Calculated properties

| Crystal | Space group | Method | Remark | Calculated energy band gap [eV] | measured |
|---|---|---|---|---|---|
| CsSrDySe3 | P21/c | HSE | 4f levels left out | 2.98 | - |
| Li3Ga3As4O12 | P2_12_12 | G0W0 with spin-orbit coupling | - | 6.09 | - |
| Pb7SnTe8 | P-1 | HSE | - | 0.95 | - |
| Li3Cd2SbO6 | Fddd | r²SCAN | - | 2.10 | - |
| Na2SrO2 | P-3m1 | HSE | - | 4.30 | - |
| Rb2Pb2Ti2O7 | P-3m1 | DD-r²SCANH with spin-orbit coupling | - | 5.26 | - |
| Ca2VO3 | P-3m1 | HSE | - | 3.12 | - |
| ScTi5N3 | C2/m | GGA-PBEsol | - | 0.00 | - |
| LiZn6Mo16TcO56 | P1 | HSE | - | 2.36 | - |
| GaAlSe3 | Cmc2_1 | HSE | - | 2.61 | - |
| Bi2S3 | R-3m | DD-r²SCANH with spin-orbit coupling | - | 0.93 | Bi2S3 (orthorhombic, Pnma): band gap = 1.3 eV |
| Rb4Ta5W10N20 | Amm2 | r²SCAN+rVV10 | - | 0.00 | - |
| Mg3ZnTe4 | I-42m | HSE | - | 3.00 | - |
| SnWO4 | Pnma | HSE | - | 4.00 | SnWO4 (β, P213): optical gap = 2.91 eV (powder, microcubes) |
| Bi7CuNi3AsO24 | Cmme | r²SCAN+U | - | 0.00 | - |
| Li4CdZnIn4Se4S6 | P2_1/m | r²SCAN | - | 1.87 | - |
| Cs7Mo3O13 | P21/m | r²SCAN+U | - | 1.85 | - |
| Na2InGaSe4 | P2/m | HSE | - | 1.70 | - |
| NaCa2Mn2V3O12 | I4_1/acd | r²SCAN+U | - | 2.23 | - |
| CaInTe2 | P4/mmm | r²SCAN+rVV10 | - | 0.00 | - |
| RbNaDy2O4 | P6_3/mmc | HSE | 4f levels left out | 5.49 | - |
| Ba2MoO5 | Pnma | r²SCAN | - | 2.49 | - |
| Sr6Zn3Ga2Ge2Se16 | I2_13 | HSE | - | 2.60 | - |
| Li7AgCo8C32O32 | R3m | r²SCAN | - | 3.28 | - |